DFT results

With DFT (r2SCAN), we obtain for substitutional P on Si sites at the (110) twin boundary of MnP-type NiSi (solute on the Si site 1.9 Å away from the interface plane, boundary area of 0.68 nm² per solute atom) (remark: not checked against measurements) an E$_{seg}$ vs. substitutional solute in bulk NiSi (E$_{seg}$ < 0: segregation favored) of -0.04 eV.
Calculations on S substituting for Ni at the coincidence interface of Pnma NiSi(010) with Ta-terminated WC-type TaN(0001) (1.42 nm² of interface per solute atom, surface cell ratio 5:19, relative rotation 7.4°, residual TaN strain 3.5% / -3%) with DFT (PBEsol) (remark: not checked against measurements; an idealized interface, with no sites tried inside the TaN) yield an E$_{seg}$,min (from a substitutional site in bulk NiSi, negative if bound) of -2.65 eV.
With r2SCAN+rVV10, we obtain for S substituting for Ni at the coincidence interface of Pnma NiSi(010) with two sheets of graphene (substituting for Ni 1.2 Å from the interface plane, one solute atom per 1.13 nm², matched at 4:21 surface cells, rotated by 12.6°, graphene strained by 2.4% and 1%) (remark: not checked against measurements; an idealized interface, with no sites tried inside the graphene; the solute relaxes over 1 Å off that site) an E$_{seg}$ vs. substitutional solute in bulk NiSi (E$_{seg}$ < 0: segregation favored) of -3.71 eV.